According to PBEsol, the band of the Ga-N stretch of NH2 bonded to Ga and Hf (mixed with the Ga-N stretch of NH bonded to Ga and Hf; Hf-N stretch of NH bonded to Ga and Hf; one mode per cell) at the reacting site after the step N-H* + HfCl4 → N-HfCl3* + HCl on NH2/H-terminated GaN(10-10) (one NH2 on each surface Ga, one H on each surface N) (supercell cross-section 1.0 nm²) (remark: the product may have lower forms) has an average length of the stretching bonds of 1.973 Å.

At the rev-vdW-DF2 level, the reaction Ru(dmpd)* → Ru* + dmpd* on Ru(10-15) precovered with 13.3 O per nm² (1.35 nm² cell, dmpd: 2,4-dimethylpentadienyl) (remark: this method puts whole depositions too far uphill; the layer rearranges into a higher form than its reference, and a lower one may exist; the search may have missed a lower arrangement of the layer) shows a ΔEr (each adsorbed species calculated separately) of 0.98 eV.